## electron-induced dipolar dissociation of gaseous SnCl2(NH2) into Cl⁻ and SnCl(NH2)⁺
r²SCAN-D4//ωB97X-D3(BJ) results
remark: not checked against measurements
thermochemical threshold at 0 K: 7.50 eV

## RuCp2 adsorbed on bare NiAl(110), coverage 1.08 per nm², intact
r²SCAN+rVV10 results
closest-contact distance between adsorbate H and surface Ni atoms not bonded to each other: 2.74 Å
largest Δd(Ru-C) on adsorption: 0.017 Å

## clean Ru(0001), MoO2Cl2 adsorbed on a full inhibitor layer of trimethoxy(propyl)silane (bound by Si(nPr)(OMe)3 → SiC6H15O3* + ½ H2; 1.9 per nm²), less one molecule per cell,, 1.57 nm² cell
transition-state theory on optB88-vdW//r²SCAN+rVV10 results
remark: not checked against measurements; with estimated vibrations
Arrhenius E_des for intact molecular desorption at 400 °C: 2.82 eV
log10 of the molecular desorption rate constant in s⁻¹ at 250 °C: -9.8
log10 of the molecular desorption rate constant in s⁻¹ at 400 °C: -3.7
log10 of the molecular desorption rate constant in s⁻¹ at 550 °C: 0.1

## bare W(110), inhibitor layer of (dimethylamino)dimethyl(octyl)silane (bound by SiMe2(nOct)(NMe2) → SiC11H26N* + CH3*), 1.48 nm² cell
rev-vdW-DF2//r²SCAN+rVV10 results
remark: r2SCAN+rVV10 missed its lab check on layers' densities and losses; this form may be reached only by further steps
saturation uptake per unit area, until sites run out or further molecules gain over 1.6 eV less than the first: 1.3 molecules per nm²

## amorphous SiC:H with a hydrogen content of 42 at.% (simulation cell Si40C44H60), reaction Si-C + H2O → Si-OH + H-C of one molecule with one Si-C bond, at one 1.9 Å bond picked for a low transition state, with the attacked Si bonded to 4 C, and the leaving C to 4 Si at angles of 86°, 121° and 122° to the bond
r²SCAN+rVV10 results
remark: barely checked against measurements; the glass is a bond-switching model; probably about 0.2 eV too low, to judge by coupled cluster on molecules
transition-state energy relative to the gas-phase molecule and pristine glass: 1.09 eV
E_a (from the molecule's lowest state next to the bond): 1.40 eV

## amorphous phase of In-Ga-Zn-O with 1:1:2 cation stoichiometry, O atom (bonded to 2 In and 2 Zn; 2.39 Å from the defect) at an O vacancy holding one H (charge -1; as H on metal; the missing O was bonded to 1 In and 2 Zn; nearest metals Zn at 1.6 Å, Zn at 1.9 Å, In at 2.0 Å, Zn at 3.0 Å and Zn at 3.1 Å)
r2SCAN meta-GGA results
remark: not checked against measurements; a learned potential made the glass; it may ionize in a larger cell; metals trap two of the electrons, and in HSE06 such forms are almost never as stable as charge +1; without the cell's charged background, about 0.2 eV higher per unit of positive charge; with the core hole its sign may differ
O 1s XPS binding energy shift (initial-state approximation) referenced to the mean of all O sites in the defect-free film: -0.14 eV
O 1s BE shift (initial state only, same atom, defective minus pristine): -0.15 eV

## MoF* dissociation to Mo* and F* on the Si-terminated Mo5Si3(110) surface
RPBE//rev-vdW-DF2 results
remark: this method puts whole depositions too far uphill
energy of reaction with all species adsorbed separately: 0.90 eV

## gaseous Fe(CO)3(OH2)⁻, doublet, in loosely held pieces, anion of: aquatricarbonyliron
r²SCAN-D4//ωB97X-D3(BJ) results
remark: a ground state's spin is unsure
ΔE_el(doublet → quartet): 0.44 eV